[r2SCAN] LiAgZn4Al2O8 (space group P21): theoretical band gap = 1.59 eV
[r2SCAN] CaNi2Zn3 (space group #191), (10-10) facet, different surface termination, without spin polarization: surface energy = 1.34 J/m²